| compound | symmetry | method | atomic volume [Å3/atom] |
|---|---|---|---|
| Ni4Rh2Zn | C2/m | r2SCAN | 11.9 |
| CaRh3Cu2 | P6/mmm | r2SCAN | 16.1 |